Calculated properties

Bis(cyclopentadienyl)dihydridomolybdenum adsorbed on a full inhibitor layer of acetic acid (bound by AcOH + OH* → C2H3O2* + H2O; 5.4 per nm²) on amorphous Al2O3 with 7.2 OH per nm² (1.11 nm² cell) was studied in r²SCAN+rVV10 (remark: one patch of a glass that a learned potential made; the reference layer relaxed to a lower form; the slab has a lower form), where its smallest separation between an H atom of the molecule and an O atom of an inhibitor equals 2.29 Å, its vertical position of the precursor's Mo atom relative to the topmost non-hydrogen atom of the unperturbed layer, positive above equals 2.7 Å and its total Bader charge of the adsorbed molecule equals 0.00 e.
Bis(2,4-dimethylpentadienyl)ruthenium adsorbed on a full inhibitor layer of acetic acid (bound by AcOH + NH2* → C2H3O2* + NH3; 4.3 per nm²) on non-crystalline Si3N4 with 4.3 surface NH2 and 4.3 surface NH per square nanometer (A = 1.16 nm² per cell) was studied in r²SCAN+rVV10 (remark: one patch of a glass that a learned potential made; the slab has a lower form), where its smallest separation between an H atom of the molecule and an O atom of an inhibitor equals 2.38 Å, its vertical position of the precursor's Ru atom relative to the topmost non-hydrogen atom of the unperturbed layer, positive above equals 1.9 Å and its total Bader charge of the adsorbed molecule equals 0.03 e.